r²SCAN+rVV10 gives the band of the symmetric C-H stretch of CH3 bonded to O (2 modes per cell) at the reacting site after the step Si-H* + SiPh(OMe)3 → Si-SiPh(OMe)2* + MeOH on Si(100)-(2×1):H with one H bonded to each Si of every dimer (supercell cross-section 1.2 nm²) (remark: the product may have lower forms) a harmonic wavenumber of the band's lowest mode of 2965 cm-1, a harmonic wavenumber of the band's highest mode of 2989 cm-1, a harmonic wavenumber (as seen by a field normal to the surface) of 2981 cm-1 and a harmonic wavenumber (as seen by a field parallel to the surface) of 2971 cm-1.
r²SCAN+rVV10 gives the band of the rock of CH3 bonded to Si (mixed with the antisymmetric Si-C stretch of CH3 bonded to Si; the 3rd highest in wavenumber of 3 such; 2 modes per cell) at the reacting site before the step O-SiMe3* + AlMe2(OiPr) → O-AlMe(OiPr)* + SiMe4 (earlier: SiMe3(NMe2) binds at O-H and loses NMe2 as HNMe2) on α-cristobalite SiO$_{2}$(101) with a single-silanol density of 4.9 nm⁻² (supercell cross-section 1.6 nm²) (remark: such values missed their lab check in r2SCAN+rVV10) a harmonic wavenumber of the band's lowest mode of 665 cm-1 and a harmonic wavenumber of the band's highest mode of 694 cm-1.